Crystal  System  Functional  Remark  Quadrupole coupling C_Q of ⁷¹Ga [MHz]
amorphous InGaZnO4 (cooled at 3 K/ps)  Ga atom (bonded to 4 O; 3.69 Å from the defect) at an O vacancy holding one H (charge +1; as H on metal; the missing O was bonded to 1 Ga and 2 Zn; nearest metals Ga at 1.5 Å, Zn at 2.0 Å, Zn at 2.6 Å, Ga at 2.9 Å and Ga at 2.9 Å)  LAK on r2SCAN geometries  such values missed their lab check; a learned potential made the glass; includes a lasting rearrangement of the glass; the sign means little, as η is near 1  -9.8